Simulation summary

* an O vacancy in a stack of monoclinic HfO2(001) between TaN(001) electrodes, 4.4 Å from the electrode's outer plane at interface 1, in the monoclinic HfO2, at a site bonded to 3 Hf, 7.5×10¹³ per cm²: r²SCAN (remark: one site in one model) shortest Hf···Hf distance across the vacancy site 3.42 Å